Calculated properties

At the ωB97M-V//ωB97X-D3(BJ) level, the gas-phase bond fission of NbF2Cl3 yielding NbF2Cl2 + Cl (remark: not checked against measurements) shows a bond dissociation energy at 0 K of 3.11 eV.
At the ωB97M-V//ωB97X-D3(BJ) level, the gas-phase dissociation TiCl(NH3) → TiCl + NH3 (remark: not checked against measurements; a ground state's spin is unsure) shows a bond dissociation energy at 0 K of 1.02 eV.
At the r2SCAN-D4//ωB97X-D3(BJ) level, the gas-phase dissociation Hf(NHMe)(OMe)3 → Hf(OMe)3 + NHMe (remark: not checked against measurements) shows a bond dissociation energy at 0 K of 3.91 eV.
At the ωB97M-V//ωB97X-D3(BJ) level, the gas-phase bond fission of C2H5Br yielding CH3CHBr + H (parent molecule: bromoethane) (remark: not checked against measurements) shows a bond dissociation energy at 0 K of 4.16 eV.